Crystal  Case  Method  Remark  Result
CCHCHCHCH(C)O adsorbed on Ru(10-15)  -  rev-vdW-DF2  this method missed its lab check  formation energy relative to CH$_{4}$(g), H$_{2}$O(g) and H$_{2}$(g) 4.85 eV
CCN adsorbed on Ni-terminated δ-Ni$_{2}$Si(100) (axes b < a < c)  -  optB88-vdW//rev-vdW-DF2  the same calculation in rev-vdW-DF2 missed its lab check  formation energy relative to CH$_{4}$(g), NH$_{3}$(g) and H$_{2}$(g) 4.61 eV
interstitial F in non-crystalline In-Zn oxide of metal ratio In:Zn = 1:3  at a site where it rests at charge -1 as a fluoride ion, with F bonded to Zn at 2.02 Å, In at 2.19 Å, Fermi level at the conduction band minimum, against ½F2  HSE06 (relaxed in HSE06)  a learned potential made the glass; not checked against measurements; one site in one model  E^f (q = -1) -2.84 eV
BN(CH$_{3}$)$_{2}$ adsorbed on the W (110) facet  -  r²SCAN+rVV10//rev-vdW-DF2  the same calculation in rev-vdW-DF2 missed its lab check  formation energy with BH$_{3}$(g), NH$_{3}$(g), CH$_{4}$(g) and H$_{2}$(g) as reference species -1.16 eV
Ir surface vacancy at the fcc Ir (331) surface  ideal cut  PBEsol  not checked against measurements  formation energy with respect to the bulk 0.82 eV
cyclo[CH(SiH2)CHCHCHCH] adsorbed on Mo/Si-terminated tetragonal MoSi2(110)  -  optB88-vdW//rev-vdW-DF2  the same calculation in rev-vdW-DF2 missed its lab check  formation energy relative to SiH$_{4}$(g), CH$_{4}$(g) and H$_{2}$(g) 3.88 eV
BHOCH(CH$_{2}$N(CH$_{3}$)$_{2}$)(CH$_{3}$)/Ni(111)  -  r²SCAN+rVV10//rev-vdW-DF2  the same calculation in rev-vdW-DF2 missed its lab check  formation energy with respect to gaseous BH$_{3}$, H$_{2}$O, CH$_{4}$, NH$_{3}$ and H$_{2}$ 1.38 eV
nitrogen substituting for oxygen in amorphous gallium zinc oxide with Ga:Zn = 1:5  at an O site originally bonded to Ga at 1.80 Å, Ga at 1.82 Å, Zn at 1.96 Å, Fermi level at the conduction band minimum, against ½N2 and ½O2  HSE06 (relaxed in HSE06)  a learned potential made the glass; not checked against measurements, and a related check on crystals missed; one site in one model; includes a lasting rearrangement of the glass  E^f (q = +1) 6.28 eV
interstitial carbon close to the interface of SiO$_{2}$ with the (1-100) face of 4H-SiC  5.7 Å into the amorphous SiO2 from interface 1, bonded to 1 O + 1 Si at charge +2, bonded to 1 O + 2 Si at charge -2, Fermi level at the VBM of 4H-SiC, against graphite  HSE06  one site in one model; not checked against measurements  defect formation energy E$_{f}$ for q = +1 3.68 eV
atomic B adsorbed on Rh(111)  -  r²SCAN+rVV10//rev-vdW-DF2  the same calculation in rev-vdW-DF2 missed its lab check; the slab's lower magnetic state isn't used  formation energy referenced to gas-phase BH$_{3}$ and H$_{2}$ -1.44 eV
OSiO adsorbed on the Si-terminated TaSi$_{2}$(10-12) surface  -  rev-vdW-DF2  this method missed its lab check  formation energy relative to H$_{2}$O(g), SiH$_{4}$(g) and H$_{2}$(g) -2.58 eV
AlCpI adsorbed on Al/Sc-terminated Al3Sc(111)  -  rev-vdW-DF2  this method missed its lab check  energy of formation from Al(s), CH$_{4}$(g), HI(g) and H$_{2}$(g) 3.24 eV
BH adsorbed on the Mo (111) facet  -  rev-vdW-DF2  this method missed its lab check  formation energy referenced to gas-phase BH$_{3}$ and H$_{2}$ -1.82 eV
O-site F dopant in amorphous InGaZnO (In/Ga/Zn = 10/1/1)  at an O site originally bonded to In at 2.15 Å, In at 2.15 Å, In at 2.21 Å, In at 2.21 Å, Fermi level at the conduction band minimum, against ½F2 and ½O2  HSE06  a learned potential made the glass; not checked against measurements; one site in one model  E^f (q = +1) -0.82 eV; E^f (q = -1) 3.01 eV
one extra H2O molecule (intact or dissociated into two OH groups) in amorphous In-Ga-Zn-O (In:Ga:Zn = 3:1:2)  mean over sites beside voids, Fermi level at the conduction band minimum, against water vapour  DD-PBE0  a learned potential made the glass; not checked against measurements, and a related check on crystals missed; without dispersion  formation energy (charge 0, as two hydroxyls) -0.99 eV; formation energy (charge 0, as a whole molecule) -0.32 eV
Ir(Me-amd) adsorbed on Si-terminated IrSi(011) (axes b < a < c)  Me-amd: N,N'-dimethylacetamidinate  optB88-vdW//rev-vdW-DF2  the same calculation in rev-vdW-DF2 missed its lab check  energy of formation from Ir(s), CH$_{4}$(g), NH$_{3}$(g) and H$_{2}$(g) 3.16 eV
CH$_{3}$CH$_{2}$CH on the Co/Si-terminated (100) surface of CoSi  -  RPBE//rev-vdW-DF2  the same calculation in rev-vdW-DF2 missed its lab check  formation energy referenced to gas-phase CH$_{4}$ and H$_{2}$ 2.82 eV
fluorine interstitial (F_i) in a-In-Ga-Zn-O with In:Ga:Zn = 1:1:2  at a site where it rests at charge -1 as a fluoride ion, with F bonded to Zn at 2.01 Å, In at 2.16 Å, Fermi level at the conduction band minimum, against ½F2  HSE06 (relaxed in HSE06)  a learned potential made the glass; not checked against measurements; one site in one model  E^f (q = -1) -3.57 eV
substitutional F at the O site in amorphous InGaZnO$_{4}$ quenched at 270 K/ps  at an O site originally bonded to Ga at 1.89 Å, Zn at 2.04 Å, Zn at 2.04 Å, Zn at 2.10 Å, Fermi level at the conduction band minimum, against ½F2 and ½O2  HSE06 (relaxed in HSE06)  a learned potential made the glass; not checked against measurements; one site in one model; may include the glass's own relaxation  E^f (q = +1) -1.12 eV
CH2C(CH)N adsorbed on Si-terminated CoSi2(111)  -  r²SCAN+rVV10//rev-vdW-DF2  the same calculation in rev-vdW-DF2 missed its lab check  formation energy relative to CH$_{4}$(g), NH$_{3}$(g) and H$_{2}$(g) 3.82 eV
self-trapped holes (peroxide, charge state +2) in amorphous In-Ga-O (In:Ga = 1:2)  on atoms within a few Å of an O site at the top of the valence band, originally bonded to Ga at 1.85 Å, Ga at 1.89 Å, Ga at 1.92 Å, Fermi level at the conduction band minimum, against the perfect film  HISS  a learned potential made the glass; not checked against measurements, and a related check on crystals missed; one site in one model  E^f (q = +2) 4.42 eV
Ta(HCl)(NH)Cl adsorbed on N-terminated ε-TaN(10-11)  -  r²SCAN+rVV10//rev-vdW-DF2  the same calculation in rev-vdW-DF2 missed its lab check; some starts fell apart, so it may be short-lived  energy of formation from Ta(s), HCl(g), NH$_{3}$(g) and H$_{2}$(g) -3.90 eV
CCHCC on the Al/Co-terminated (110) surface of CoAl  -  RPBE//rev-vdW-DF2  the same calculation in rev-vdW-DF2 missed its lab check  formation energy referenced to gas-phase CH$_{4}$ and H$_{2}$ 6.61 eV
V_O near the m-HfO$_{2}$(001)/a-SiO$_{2}$ interface  0.6 Å into the amorphous SiO2 from interface 2, at a site bonded to 1 Hf + 1 Si, Fermi level at the VBM of monoclinic HfO2, against O2 molecules  r2SCAN  one site in one model; not converged with the cell's size; not checked against measurements  defect formation energy E$_{f}$ for q = +2 0.10 eV